Computed values

crystal & symmetry & system & theory & remark & result \\
\hline
Ba₄Cu & No. 221 & - & PBEsol & doubtful & λ_ep 0.186; average distance an electron travels between collisions at 300 K 5.869 nm \\
Hf₂PtSe₄Te₂ & No. 156 & - & rVV10 & - & density 7.784 g/cm^3; average nearest-neighbor distance 2.709 Å; lattice parameter along the a axis 3.874 Å; unit-cell parameter c 18.43 Å; mean bond length between the Pt site and its 6 nearest neighbours 2.642 Å \\
Ti₅Zn & No. 187 & same cell size and shape as MgTi₅ & r2SCAN & - & (ρλ)_c 66.75 10⁻¹⁶ Ω m² \\
Fr3LaF6 & I4/m & - & PBEsol & - & lowest optical-branch frequency at the BZ center (negative for an imaginary mode) -48.52 cm^-1; average high-frequency dielectric constant 2.399; n_∞ (orientational average) 1.549; birefringence (n_e − n_o) 0.021 \\
ordered Mg₀.₈Zn₀.₂O & No. 139 & at p = 3 GPa & DD-r2SCANH & - & theoretical band gap 6.35 eV \\
AlCTa₂ MAX phase & No. 194 & - & AM05 & - & density of states within about 0.2 eV of the Fermi energy 0.336 states/eV per atom \\
Ba₂Br₆KTl & No. 146 & - & r2SCAN & - & hole eff. mass (directional harmonic avg.) 8.035 mₑ \\
BaCCdF₂O₃ & No. 176 & - & PBEsol & - & electron effective mass 0.51 mₑ \\
Mg₄O₇Zn₃ & No. 139 & -1.5% (001) biaxial strain & HSE06 & - & theoretical lowest direct band-gap energy E_dir 4.590 eV \\
InTi₃Zn₂ & No. 123 & - & HSE06 & without LO-TO splitting & top zone-centre optical mode 233 cm^-1 \\
BiSbIn2O6 & Pmn21 & +1% uniaxial strain along [001] & PBEsol & - & average volume per atom 13.5 Å³ per atom \\
F₃O₃Rb₃W & No. 146 & - & PET-MAD-S 1.6 (machine-learned potential) & - & B_0 36 GPa \\
Ga2InN2As & P3m1 & - & SOGGA & - & theoretical band gap 0.00 eV \\
Al₂InN₃ & No. 164 & +0.8% uniaxial strain parallel to [112̄0] & PBEsol & - & strain energy 0.669 meV/atom; uniaxial tensile stress (negative in compression) 2.982 GPa \\
Al₂Mg₂Se₃Te₂ & No. 164 & - & PET-OMAD-S+D3(BJ) (machine-learned potential) & - & average volume per atom 24.4 Å³ per atom \\
Al₃PSb₂ & No. 156 & - & AM05 & - & average volume per atom 26.3 Å³ per atom \\